Calculated properties

Formula, System, Functional, Remark, ⁶⁷Zn NMR quadrupolar coupling parameter C_Q [MHz]
amorphous InGaZnO4 (cooled at 3 K/ps), "Zn atom (bonded to 5 O; 3.82 Å from the defect) at an O vacancy (charge +2; the missing O was bonded to 2 In, 1 Ga and 1 Zn; nearest metals In at 2.4 Å, In at 2.5 Å, Zn at 2.5 Å, Ga at 2.9 Å and Ga at 3.4 Å)", LAK on r²SCAN geometries, such values missed their lab check; a learned potential made the glass, 23.3